DFT results

| formula | symmetry | system | method | remark | result |
|---|---|---|---|---|---|
| monoclinic AgCdInS3 | #8 | - | r²SCAN | - | cell parameter a 13.70 Å; unit-cell parameter b 4.097 Å; c-axis lattice parameter 5.901 Å; calculated density 4.790 g/cm³; mean nearest-neighbor separation 2.484 Å; β (conventional cell) 115.4 deg |
| trigonal InGa5P3Sb3 | #156 | -3% biaxial strain in the (11-20) plane, other dimensions held | r²SCAN | - | strain energy per atom 23.75 meV/atom; average in-plane stress (σxx + σyy)/2 (tensile > 0) -5.248 GPa |
| Fe4HfSi3 | P4/mmm | - | PBEsol+DMFT | - | maximum long-time d-shell magnetic moment in the paramagnetic phase 0.108 Bohr magnetons; largest unscreened (instantaneous) d-shell local moment 1.602 Bohr magnetons; mass enhancement factor 1.358 |
| tetragonal FeIr3 | #139 | - | OFR2 | - | magnetic moment per atom 0.79 μ_B/atom |
| orthorhombic Al3As2Sb | #44 | +4.5% biaxial strain in the (010) plane | HSE | - | calculated Eg (direct) 1.490 eV |
| Sn7Si3 | R3m | - | GFN1-xTB (tight binding) | - | lowest Γ-point phonon frequency excluding acoustic modes (imaginary reported as negative) 24.73 cm⁻¹ |
| tetragonal LaSbO4 | #88 | - | SevenNet-l3i5+D3(BJ) (machine-learned potential) | - | elastic constant C11 192.9 GPa; elastic constant C12 121.6 GPa; elastic constant C13 75.23 GPa; elastic constant C33 166.2 GPa; elastic constant C44 28.34 GPa |
| Mg6Al2N | Fm-3m | - | DFT-LDA | - | E_form -0.27 eV per atom |
| monoclinic NbAsP | #12 | - | N12 | - | bulk modulus 161 GPa |
| orthorhombic FeRuSi8 | #65 | - | GGA-PBEsol | - | calculated energy gap 0.00 eV |
| tetragonal In2Ga2AlN5 | #119 | - | r²SCAN | - | E_form -0.56 eV per atom |
| orthorhombic La2AuAg3 | #25 | at 4 GPa | vdW-DF-cx | - | atomic volume 21.9 Å3/atom |
| MgAlIn2 | F222 | - | PET-OMat-S (machine-learned potential) | doubtful | ΔE_mix vs. I4/mmm MgIn3 and I4/mmm MgAl3 79.24 meV/atom |
| kutnohorite CaMnC2O6 | - | - | r²SCAN | - | E_form -2.12 eV per atom |
| tetragonal Ba2TlNbO6 | #87 | - | rVV10 | - | E_form -2.54 eV per atom |
| orthorhombic Be2CdSSe2 | #36 | - | HSE | without LO-TO splitting | ω_max(Γ) 534 cm⁻¹ |